Simulation summary

r2SCAN+rVV10 run on face-centered cubic silver(100) on ZrSi2-type hafnium digermanide (010), coincidence cell 3 finished: interfacial work of separation = 2.13 J m-2, d_min (film–substrate) = 2.76 Å, contact potential difference = 0.502 eV
r2SCAN+rVV10 with HSE06 band edges run on film of hexagonal cadmium selenide (11-20) on orthorhombic molybdenum trioxide (100) finished: valence band offset E_v(CdSe) − E_v(MoO3) = 2.73 eV, conduction band offset E_c(CdSe) − E_c(MoO3) = 0.979 eV